With r2SCAN, we obtain for an O vacancy with added H near the interface of amorphous Al2O3 on amorphous SiO2 (0.5 Å into the amorphous SiO2 from interface 1) (remark: one site in one model; a metastable level in HSE06; the defect moves or rebonds away from this site; includes a wider rearrangement of the stack; the same calculation in HSE06 missed its lab check) a (0/-1) charge transition level above the VBM of amorphous Al₂O₃ of 2.89 eV.